Simulation summary

When lead magnesium zinc oxide (PbMg₇Zn₂₄O₃₂) (P1) (wavelength: 470, thickness: 1000, diameter: 30, bias: 2, gap: own, bands: semilocal) is calculated with AMSET (on r²SCAN's bands), the electron mobility in the photodiode is 64.5 cm²/(V s) and the μp in the photodiode is 1.4 cm²/(V s).